Relaxed structures from a DFT study of HCHO adsorbed on Ir(111) precovered with 2.9 PF3 per nm²

They can include metastable forms and reference structures, such as a clean host or a free molecule. Learned potentials proposed many of the starting structures, and made any amorphous part.

A slab (CF9H2Ir96OP3), relaxed in rev-vdW-DF2 with the first 64 atoms held:
112
Lattice="10.9144 0 0 -5.4572 9.4522 0 0 0 27.5" pbc="T T F"
Ir 1.364 0.788 6
Ir 4.093 0.788 6
Ir 6.822 0.788 6
Ir 9.55 0.788 6
Ir 0 3.151 6
Ir 2.729 3.151 6
Ir 5.457 3.151 6
Ir 8.186 3.151 6
Ir -1.364 5.514 6
Ir 1.364 5.514 6
Ir 4.093 5.514 6
Ir 6.822 5.514 6
Ir -2.729 7.877 6
Ir 0 7.877 6
Ir 2.729 7.877 6
Ir 5.457 7.877 6
Ir 0 0 8.228
Ir 2.729 0 8.228
Ir 5.457 0 8.228
Ir 8.186 0 8.228
Ir -1.364 2.363 8.228
Ir 1.364 2.363 8.228
Ir 4.093 2.363 8.228
Ir 6.822 2.363 8.228
Ir -2.729 4.726 8.228
Ir 0 4.726 8.228
Ir 2.729 4.726 8.228
Ir 5.457 4.726 8.228
Ir -4.093 7.089 8.228
Ir -1.364 7.089 8.228
Ir 1.364 7.089 8.228
Ir 4.093 7.089 8.228
Ir 0 1.575 10.456
Ir 2.729 1.575 10.456
Ir 5.457 1.575 10.456
Ir 8.186 1.575 10.456
Ir -1.364 3.938 10.456
Ir 1.364 3.938 10.456
Ir 4.093 3.938 10.456
Ir 6.822 3.938 10.456
Ir -2.729 6.301 10.456
Ir 0 6.301 10.456
Ir 2.729 6.301 10.456
Ir 5.457 6.301 10.456
Ir -4.093 8.665 10.456
Ir -1.364 8.665 10.456
Ir 1.364 8.665 10.456
Ir 4.093 8.665 10.456
Ir 1.364 0.788 12.684
Ir 4.093 0.788 12.684
Ir 6.822 0.788 12.684
Ir 9.55 0.788 12.684
Ir 0 3.151 12.684
Ir 2.729 3.151 12.684
Ir 5.457 3.151 12.684
Ir 8.186 3.151 12.684
Ir -1.364 5.514 12.684
Ir 1.364 5.514 12.684
Ir 4.093 5.514 12.684
Ir 6.822 5.514 12.684
Ir -2.729 7.877 12.684
Ir 0 7.877 12.684
Ir 2.729 7.877 12.684
Ir 5.457 7.877 12.684
Ir -1.359 2.364 14.894
Ir 1.37 2.375 14.908
Ir 4.101 2.361 14.902
Ir 6.821 2.358 14.905
Ir 0.007 4.721 14.908
Ir 5.461 4.731 14.884
Ir 8.174 4.722 14.947
Ir -4.08 7.082 14.903
Ir -1.369 7.075 14.903
Ir 1.37 7.078 14.889
Ir 4.095 7.101 14.907
Ir 0.008 9.445 14.884
Ir 2.741 9.447 14.903
Ir 5.454 9.447 14.912
Ir -2.727 9.45 14.892
Ir 2.745 4.705 14.958
Ir 2.73 1.548 17.061
Ir 0.009 1.584 17.067
Ir 8.208 1.583 17.064
Ir -1.363 3.916 17.072
Ir 4.138 3.963 17.119
Ir 6.811 3.953 17.104
Ir 0.026 6.321 17.064
Ir 2.725 6.325 17.065
Ir 5.462 6.331 17.05
Ir -4.065 8.683 17.065
Ir -1.348 8.684 17.061
Ir 1.352 8.662 17.06
Ir 5.464 1.535 17.162
Ir 1.372 3.939 17.308
Ir -2.708 6.314 17.308
Ir 4.095 8.675 17.303
O 5.481 3.72 18.828
C 5.491 2.326 19.103
P 1.366 3.928 19.461
P -2.639 6.331 19.462
P 4.076 8.693 19.457
H 6.416 2.056 19.636
H 4.588 2.044 19.664
F 10.58 0.124 20.23
F 2.182 2.822 20.231
F 0.006 3.766 20.235
F 1.913 5.179 20.239
F -1.284 6.676 20.186
F 4.289 7.35 20.244
F 2.784 9.184 20.21
F 7.932 5.024 20.259
F -3.564 7.325 20.257

A slab (CF9H2Ir96OP3), relaxed in rev-vdW-DF2 with the first 64 atoms held:
112
Lattice="10.9144 0 0 -5.4572 9.4522 0 0 0 27.5" pbc="T T F"
Ir 1.364 0.788 6
Ir 4.093 0.788 6
Ir 6.822 0.788 6
Ir 9.55 0.788 6
Ir 0 3.151 6
Ir 2.729 3.151 6
Ir 5.457 3.151 6
Ir 8.186 3.151 6
Ir -1.364 5.514 6
Ir 1.364 5.514 6
Ir 4.093 5.514 6
Ir 6.822 5.514 6
Ir -2.729 7.877 6
Ir 0 7.877 6
Ir 2.729 7.877 6
Ir 5.457 7.877 6
Ir 0 0 8.228
Ir 2.729 0 8.228
Ir 5.457 0 8.228
Ir 8.186 0 8.228
Ir -1.364 2.363 8.228
Ir 1.364 2.363 8.228
Ir 4.093 2.363 8.228
Ir 6.822 2.363 8.228
Ir -2.729 4.726 8.228
Ir 0 4.726 8.228
Ir 2.729 4.726 8.228
Ir 5.457 4.726 8.228
Ir -4.093 7.089 8.228
Ir -1.364 7.089 8.228
Ir 1.364 7.089 8.228
Ir 4.093 7.089 8.228
Ir 0 1.575 10.456
Ir 2.729 1.575 10.456
Ir 5.457 1.575 10.456
Ir 8.186 1.575 10.456
Ir -1.364 3.938 10.456
Ir 1.364 3.938 10.456
Ir 4.093 3.938 10.456
Ir 6.822 3.938 10.456
Ir -2.729 6.301 10.456
Ir 0 6.301 10.456
Ir 2.729 6.301 10.456
Ir 5.457 6.301 10.456
Ir -4.093 8.665 10.456
Ir -1.364 8.665 10.456
Ir 1.364 8.665 10.456
Ir 4.093 8.665 10.456
Ir 1.364 0.788 12.684
Ir 4.093 0.788 12.684
Ir 6.822 0.788 12.684
Ir 9.55 0.788 12.684
Ir 0 3.151 12.684
Ir 2.729 3.151 12.684
Ir 5.457 3.151 12.684
Ir 8.186 3.151 12.684
Ir -1.364 5.514 12.684
Ir 1.364 5.514 12.684
Ir 4.093 5.514 12.684
Ir 6.822 5.514 12.684
Ir -2.729 7.877 12.684
Ir 0 7.877 12.684
Ir 2.729 7.877 12.684
Ir 5.457 7.877 12.684
Ir 8.191 0.009 14.911
Ir 1.37 2.361 14.908
Ir 4.096 2.362 14.905
Ir 6.832 2.362 14.915
Ir 9.546 2.361 14.912
Ir -2.721 4.725 14.889
Ir 2.734 4.729 14.877
Ir -1.354 7.078 14.91
Ir 1.359 7.085 14.905
Ir 4.106 7.084 14.909
Ir 6.819 7.077 14.907
Ir -5.454 9.449 14.88
Ir -2.723 9.443 14.886
Ir 0.008 9.449 14.88
Ir 0.024 4.721 14.953
Ir 5.445 4.72 14.951
Ir 2.742 6.342 17.049
Ir 0.014 1.559 17.059
Ir 5.472 1.558 17.068
Ir -1.368 3.935 17.075
Ir 1.399 3.942 17.115
Ir 6.841 3.937 17.073
Ir 4.077 3.958 17.107
Ir -2.714 6.296 17.069
Ir -4.082 8.69 17.066
Ir -1.362 8.684 17.061
Ir 1.359 8.673 17.062
Ir 4.117 8.671 17.065
Ir 2.747 1.533 17.162
Ir 8.201 1.575 17.317
Ir 0.004 6.314 17.304
Ir 5.483 6.311 17.309
O 2.718 3.72 18.827
C 2.737 2.326 19.105
P 8.214 1.559 19.467
P 0.023 6.317 19.457
P 5.52 6.343 19.462
H 1.825 2.038 19.65
H 3.655 2.066 19.654
F 7.536 0.366 20.235
F 9.59 1.556 20.232
F -0.548 5.07 20.229
F 1.396 6.433 20.212
F 6.85 6.742 20.203
F 4.543 7.301 20.237
F -0.755 7.435 20.24
F 7.533 2.739 20.253
F 5.216 5.024 20.259

A slab (CF9H2Ir96OP3), relaxed in rev-vdW-DF2 with the first 64 atoms held:
112
Lattice="10.9144 0 0 -5.4572 9.4522 0 0 0 27.5" pbc="T T F"
Ir 1.364 0.788 6
Ir 4.093 0.788 6
Ir 6.822 0.788 6
Ir 9.55 0.788 6
Ir 0 3.151 6
Ir 2.729 3.151 6
Ir 5.457 3.151 6
Ir 8.186 3.151 6
Ir -1.364 5.514 6
Ir 1.364 5.514 6
Ir 4.093 5.514 6
Ir 6.822 5.514 6
Ir -2.729 7.877 6
Ir 0 7.877 6
Ir 2.729 7.877 6
Ir 5.457 7.877 6
Ir 0 0 8.228
Ir 2.729 0 8.228
Ir 5.457 0 8.228
Ir 8.186 0 8.228
Ir -1.364 2.363 8.228
Ir 1.364 2.363 8.228
Ir 4.093 2.363 8.228
Ir 6.822 2.363 8.228
Ir -2.729 4.726 8.228
Ir 0 4.726 8.228
Ir 2.729 4.726 8.228
Ir 5.457 4.726 8.228
Ir -4.093 7.089 8.228
Ir -1.364 7.089 8.228
Ir 1.364 7.089 8.228
Ir 4.093 7.089 8.228
Ir 0 1.575 10.456
Ir 2.729 1.575 10.456
Ir 5.457 1.575 10.456
Ir 8.186 1.575 10.456
Ir -1.364 3.938 10.456
Ir 1.364 3.938 10.456
Ir 4.093 3.938 10.456
Ir 6.822 3.938 10.456
Ir -2.729 6.301 10.456
Ir 0 6.301 10.456
Ir 2.729 6.301 10.456
Ir 5.457 6.301 10.456
Ir -4.093 8.665 10.456
Ir -1.364 8.665 10.456
Ir 1.364 8.665 10.456
Ir 4.093 8.665 10.456
Ir 1.364 0.788 12.684
Ir 4.093 0.788 12.684
Ir 6.822 0.788 12.684
Ir 9.55 0.788 12.684
Ir 0 3.151 12.684
Ir 2.729 3.151 12.684
Ir 5.457 3.151 12.684
Ir 8.186 3.151 12.684
Ir -1.364 5.514 12.684
Ir 1.364 5.514 12.684
Ir 4.093 5.514 12.684
Ir 6.822 5.514 12.684
Ir -2.729 7.877 12.684
Ir 0 7.877 12.684
Ir 2.729 7.877 12.684
Ir 5.457 7.877 12.684
Ir 2.74 0.009 14.903
Ir 1.379 2.362 14.906
Ir 4.083 2.357 14.9
Ir 6.84 2.353 14.905
Ir 9.552 2.357 14.9
Ir -2.723 4.734 14.906
Ir 0.005 4.726 14.892
Ir 2.729 4.734 14.904
Ir 5.46 4.718 14.889
Ir -4.079 7.082 14.907
Ir -1.37 7.082 14.916
Ir 1.378 7.101 14.949
Ir 4.084 7.078 14.906
Ir -5.448 9.446 14.888
Ir 0.02 9.431 14.918
Ir 2.735 9.444 14.901
Ir 5.447 1.598 17.042
Ir 4.154 8.656 17.044
Ir -0.01 1.561 17.067
Ir -1.353 3.906 17.069
Ir 1.343 3.943 17.065
Ir 4.116 3.933 17.058
Ir 6.817 3.921 17.069
Ir -0.002 6.274 17.07
Ir 5.469 6.281 17.064
Ir -4.098 8.662 17.06
Ir -1.361 8.656 17.064
Ir 8.187 1.561 17.193
Ir 1.349 8.698 17.152
Ir 2.725 1.571 17.294
Ir -2.719 6.282 17.3
Ir 2.745 6.286 17.291
O 1.609 9.134 19.087
C 7.791 0.863 19.171
P 2.72 1.564 19.449
P -2.715 6.238 19.455
P 2.829 6.276 19.452
H 8.765 0.703 19.669
H 7.206 1.655 19.674
F 2.296 0.257 20.214
F 4.054 1.852 20.228
F 1.789 2.57 20.22
F -2.494 4.867 20.194
F 3.456 5.022 20.172
F 6.917 6.702 20.236
F -1.651 7.084 20.239
F 3.655 7.376 20.208
F 1.499 6.357 20.276

A slab (CF9H2Ir96OP3), relaxed in rev-vdW-DF2 with the first 64 atoms held:
112
Lattice="10.9144 0 0 -5.4572 9.4522 0 0 0 27.5" pbc="T T F"
Ir 1.364 0.788 6
Ir 4.093 0.788 6
Ir 6.822 0.788 6
Ir 9.55 0.788 6
Ir 0 3.151 6
Ir 2.729 3.151 6
Ir 5.457 3.151 6
Ir 8.186 3.151 6
Ir -1.364 5.514 6
Ir 1.364 5.514 6
Ir 4.093 5.514 6
Ir 6.822 5.514 6
Ir -2.729 7.877 6
Ir 0 7.877 6
Ir 2.729 7.877 6
Ir 5.457 7.877 6
Ir 0 0 8.228
Ir 2.729 0 8.228
Ir 5.457 0 8.228
Ir 8.186 0 8.228
Ir -1.364 2.363 8.228
Ir 1.364 2.363 8.228
Ir 4.093 2.363 8.228
Ir 6.822 2.363 8.228
Ir -2.729 4.726 8.228
Ir 0 4.726 8.228
Ir 2.729 4.726 8.228
Ir 5.457 4.726 8.228
Ir -4.093 7.089 8.228
Ir -1.364 7.089 8.228
Ir 1.364 7.089 8.228
Ir 4.093 7.089 8.228
Ir 0 1.575 10.456
Ir 2.729 1.575 10.456
Ir 5.457 1.575 10.456
Ir 8.186 1.575 10.456
Ir -1.364 3.938 10.456
Ir 1.364 3.938 10.456
Ir 4.093 3.938 10.456
Ir 6.822 3.938 10.456
Ir -2.729 6.301 10.456
Ir 0 6.301 10.456
Ir 2.729 6.301 10.456
Ir 5.457 6.301 10.456
Ir -4.093 8.665 10.456
Ir -1.364 8.665 10.456
Ir 1.364 8.665 10.456
Ir 4.093 8.665 10.456
Ir 1.364 0.788 12.684
Ir 4.093 0.788 12.684
Ir 6.822 0.788 12.684
Ir 9.55 0.788 12.684
Ir 0 3.151 12.684
Ir 2.729 3.151 12.684
Ir 5.457 3.151 12.684
Ir 8.186 3.151 12.684
Ir -1.364 5.514 12.684
Ir 1.364 5.514 12.684
Ir 4.093 5.514 12.684
Ir 6.822 5.514 12.684
Ir -2.729 7.877 12.684
Ir 0 7.877 12.684
Ir 2.729 7.877 12.684
Ir 5.457 7.877 12.684
Ir 2.736 0.016 14.926
Ir 5.461 0.009 14.917
Ir 4.082 2.341 14.934
Ir 1.367 2.361 14.902
Ir 6.814 2.356 14.904
Ir 9.545 2.362 14.888
Ir -2.721 4.739 14.905
Ir 0.003 4.721 14.892
Ir 2.725 4.712 14.907
Ir 5.463 4.721 14.883
Ir -4.075 7.088 14.899
Ir -1.369 7.085 14.913
Ir 1.368 7.089 14.895
Ir 4.101 7.098 14.909
Ir 2.735 9.443 14.902
Ir 5.456 9.436 14.905
Ir -0.034 1.567 17.038
Ir 4.134 3.978 17.046
Ir 8.209 1.585 17.06
Ir -1.339 3.914 17.062
Ir 6.835 3.938 17.058
Ir 0.041 6.285 17.068
Ir 2.732 6.284 17.07
Ir 5.471 6.28 17.063
Ir -1.346 8.645 17.068
Ir 1.364 8.634 17.068
Ir -4.077 8.664 17.06
Ir 2.719 1.582 17.155
Ir 1.383 3.935 17.203
Ir 5.482 1.574 17.291
Ir -2.711 6.292 17.304
Ir 4.1 8.65 17.311
O 2.433 2.008 19.089
C 1.761 3.219 19.176
P 5.532 1.631 19.453
P -2.667 6.27 19.459
P 4.102 8.637 19.464
H 0.776 3.097 19.662
H 2.374 3.981 19.692
F 9.971 0.485 20.244
F 6.932 1.548 20.173
F 4.991 2.894 20.213
F 7.207 5.39 20.24
F -1.368 5.773 20.195
F -2.864 7.613 20.247
F 5.03 7.621 20.226
F 2.77 8.322 20.236
F 4.798 0.516 20.272

A slab (CF9H2Ir96OP3), relaxed in rev-vdW-DF2 with the first 64 atoms held:
112
Lattice="10.9144 0 0 -5.4572 9.4522 0 0 0 27.5" pbc="T T F"
Ir 1.364 0.788 6
Ir 4.093 0.788 6
Ir 6.822 0.788 6
Ir 9.55 0.788 6
Ir 0 3.151 6
Ir 2.729 3.151 6
Ir 5.457 3.151 6
Ir 8.186 3.151 6
Ir -1.364 5.514 6
Ir 1.364 5.514 6
Ir 4.093 5.514 6
Ir 6.822 5.514 6
Ir -2.729 7.877 6
Ir 0 7.877 6
Ir 2.729 7.877 6
Ir 5.457 7.877 6
Ir 0 0 8.228
Ir 2.729 0 8.228
Ir 5.457 0 8.228
Ir 8.186 0 8.228
Ir -1.364 2.363 8.228
Ir 1.364 2.363 8.228
Ir 4.093 2.363 8.228
Ir 6.822 2.363 8.228
Ir -2.729 4.726 8.228
Ir 0 4.726 8.228
Ir 2.729 4.726 8.228
Ir 5.457 4.726 8.228
Ir -4.093 7.089 8.228
Ir -1.364 7.089 8.228
Ir 1.364 7.089 8.228
Ir 4.093 7.089 8.228
Ir 0 1.575 10.456
Ir 2.729 1.575 10.456
Ir 5.457 1.575 10.456
Ir 8.186 1.575 10.456
Ir -1.364 3.938 10.456
Ir 1.364 3.938 10.456
Ir 4.093 3.938 10.456
Ir 6.822 3.938 10.456
Ir -2.729 6.301 10.456
Ir 0 6.301 10.456
Ir 2.729 6.301 10.456
Ir 5.457 6.301 10.456
Ir -4.093 8.665 10.456
Ir -1.364 8.665 10.456
Ir 1.364 8.665 10.456
Ir 4.093 8.665 10.456
Ir 1.364 0.788 12.684
Ir 4.093 0.788 12.684
Ir 6.822 0.788 12.684
Ir 9.55 0.788 12.684
Ir 0 3.151 12.684
Ir 2.729 3.151 12.684
Ir 5.457 3.151 12.684
Ir 8.186 3.151 12.684
Ir -1.364 5.514 12.684
Ir 1.364 5.514 12.684
Ir 4.093 5.514 12.684
Ir 6.822 5.514 12.684
Ir -2.729 7.877 12.684
Ir 0 7.877 12.684
Ir 2.729 7.877 12.684
Ir 5.457 7.877 12.684
Ir 0.006 0.013 14.91
Ir -1.353 2.354 14.906
Ir 1.364 2.356 14.917
Ir 4.098 2.351 14.911
Ir 6.818 2.352 14.902
Ir 0.012 4.724 14.894
Ir 5.453 4.725 14.875
Ir 8.168 4.704 14.931
Ir -4.089 7.096 14.892
Ir -1.352 7.097 14.897
Ir 1.371 7.085 14.904
Ir 4.081 7.083 14.903
Ir -0.005 9.439 14.909
Ir 2.73 9.445 14.886
Ir -2.712 9.451 14.905
Ir 2.751 4.72 14.951
Ir 2.731 1.581 17.065
Ir 5.482 1.56 17.139
Ir 8.199 1.56 17.06
Ir 1.365 3.939 17.071
Ir -1.365 3.954 17.07
Ir 4.131 3.953 17.11
Ir 6.828 3.977 17.128
Ir -2.726 6.291 17.056
Ir -0.004 6.277 17.065
Ir 5.478 6.346 17.052
Ir -4.085 8.648 17.066
Ir 1.388 8.681 17.065
Ir 4.095 8.669 17.061
Ir 0.006 1.58 17.308
Ir 2.728 6.314 17.32
Ir -1.363 8.652 17.3
O 5.505 3.739 18.811
C 5.506 2.348 19.093
P -1.37 8.543 19.449
P -0.027 1.584 19.461
P 2.67 6.359 19.472
H 6.424 2.07 19.633
H 4.595 2.098 19.657
F 0.146 0.23 20.24
F 9.605 2.1 20.213
F 1.04 2.432 20.247
F 1.31 6.057 20.205
F -1.797 7.218 20.175
F 3.034 7.691 20.225
F -0.031 8.803 20.237
F 3.175 0.084 20.266
F 3.579 5.385 20.3

A slab (F9Ir96P3), relaxed in rev-vdW-DF2 with the first 64 atoms held:
108
Lattice="10.9144 0 0 -5.4572 9.4522 0 0 0 27.5" pbc="T T F"
Ir 1.364 0.788 6
Ir 4.093 0.788 6
Ir 6.822 0.788 6
Ir 9.55 0.788 6
Ir 0 3.151 6
Ir 2.729 3.151 6
Ir 5.457 3.151 6
Ir 8.186 3.151 6
Ir -1.364 5.514 6
Ir 1.364 5.514 6
Ir 4.093 5.514 6
Ir 6.822 5.514 6
Ir -2.729 7.877 6
Ir 0 7.877 6
Ir 2.729 7.877 6
Ir 5.457 7.877 6
Ir 0 0 8.228
Ir 2.729 0 8.228
Ir 5.457 0 8.228
Ir 8.186 0 8.228
Ir -1.364 2.363 8.228
Ir 1.364 2.363 8.228
Ir 4.093 2.363 8.228
Ir 6.822 2.363 8.228
Ir -2.729 4.726 8.228
Ir 0 4.726 8.228
Ir 2.729 4.726 8.228
Ir 5.457 4.726 8.228
Ir -4.093 7.089 8.228
Ir -1.364 7.089 8.228
Ir 1.364 7.089 8.228
Ir 4.093 7.089 8.228
Ir 0 1.575 10.456
Ir 2.729 1.575 10.456
Ir 5.457 1.575 10.456
Ir 8.186 1.575 10.456
Ir -1.364 3.938 10.456
Ir 1.364 3.938 10.456
Ir 4.093 3.938 10.456
Ir 6.822 3.938 10.456
Ir -2.729 6.301 10.456
Ir 0 6.301 10.456
Ir 2.729 6.301 10.456
Ir 5.457 6.301 10.456
Ir -4.093 8.665 10.456
Ir -1.364 8.665 10.456
Ir 1.364 8.665 10.456
Ir 4.093 8.665 10.456
Ir 1.364 0.788 12.684
Ir 4.093 0.788 12.684
Ir 6.822 0.788 12.684
Ir 9.55 0.788 12.684
Ir 0 3.151 12.684
Ir 2.729 3.151 12.684
Ir 5.457 3.151 12.684
Ir 8.186 3.151 12.684
Ir -1.364 5.514 12.684
Ir 1.364 5.514 12.684
Ir 4.093 5.514 12.684
Ir 6.822 5.514 12.684
Ir -2.729 7.877 12.684
Ir 0 7.877 12.684
Ir 2.729 7.877 12.684
Ir 5.457 7.877 12.684
Ir 8.19 0.005 14.916
Ir 1.359 2.366 14.899
Ir 4.106 2.367 14.896
Ir 6.836 2.359 14.913
Ir 9.543 2.357 14.912
Ir -2.722 4.723 14.887
Ir 0.002 4.735 14.913
Ir 2.733 4.732 14.887
Ir 5.466 4.737 14.914
Ir -1.354 7.077 14.912
Ir 1.363 7.083 14.916
Ir 4.102 7.084 14.916
Ir 6.816 7.077 14.914
Ir -2.725 9.439 14.896
Ir 0.014 9.445 14.888
Ir 5.455 9.445 14.887
Ir 0.04 1.567 17.069
Ir 2.745 1.566 17.075
Ir 5.447 1.566 17.073
Ir -1.362 3.934 17.071
Ir 1.391 3.91 17.073
Ir 4.087 3.917 17.069
Ir 6.839 3.934 17.069
Ir -2.71 6.288 17.069
Ir 2.746 6.284 17.068
Ir -4.079 8.68 17.074
Ir -1.363 8.68 17.068
Ir 1.361 8.664 17.068
Ir 4.113 8.663 17.068
Ir 8.199 1.567 17.304
Ir 0.015 6.292 17.304
Ir 5.473 6.294 17.303
P 8.199 1.563 19.458
P 0.021 6.29 19.458
P 5.474 6.297 19.458
F 7.508 0.376 20.223
F 9.568 1.557 20.227
F 7.517 2.751 20.228
F -0.638 5.087 20.225
F 4.858 5.075 20.227
F 1.395 6.316 20.222
F 6.844 6.375 20.223
F 4.724 7.445 20.226
F -0.685 7.46 20.232
